Computed values

According to r2SCAN, a (1 0 1)-oriented surface of orthorhombic KBa3AgHgSb2 (Pmm2) has a surface energy per unit area of 0.37 J m-2.
According to r2SCAN, CdZnSiS4 (I-4) has a calculated minimum direct band gap of 3.09 eV.
At the r2SCAN+rVV10 level, triclinic (OF2)(PF5)(F2) (P1) shows a formation energy per atom of -1.55 eV atom⁻¹.
At the r2SCAN level, Na5Cd12In12 (I-43m) shows a bulk elastic modulus of 40 GPa.
According to r2SCAN+rVV10, rhombohedral ordered HgSe0.8S0.2 (R3m) has an atomic volume of 28.3 Å³/atom.
At the r2SCAN level, a (10-11)-oriented surface of hexagonal MgBeSi2C3 (P63/mmc) shows a surface energy per unit area of 2.18 J m-2.
At the linear response in r2SCAN level, hexagonal ordered Hf0.5Zr0.5N (P63/mmc) shows an electron-phonon coupling constant of 0.11.
At the vdW-DF-cx level, triclinic Pt3Hf3Re8Se12S16 (P-1) shows a crystallographic density D_x of 7.68 g/cm3 and a decomposition energy ΔE_d (compound minus competing phases) of 32 meV per atom.
According to r2SCAN+rVV10, monoclinic ScSe2 (C2/m) has a magnetic moment of 0.00 μB per atom.
According to r2SCAN, Fe2SnS4 (P-42m) has a crystallographic density D_x of 3.83 g/cm3, a decomposition energy ΔE_d (compound minus competing phases) of 34 meV per atom and a cohesive energy E_c of 3.99 eV atom⁻¹. When Fe2SnS4 (distorted inverse spinel, I41/a) is measured, the density is 4.32 g/cm³ (single crystal, X-ray density, X-ray diffraction).
At the PBEsol level, monoclinic Mo3C2 (C2/m) shows an ω_log of 21.3 meV, an intrinsic London penetration depth of 69 nm, a superconducting coherence length in the clean limit of 14 nm, a superconducting gap anisotropy on the Fermi surface of 34 % and a twice the first moment of the Eliashberg function α²F(ω) of 1010 meV².
According to r2SCAN, from the Fermi surface, trigonal KHf2Zr6As4Te8 (P-3m1) has an average plasma frequency ω_p of 3.01 eV.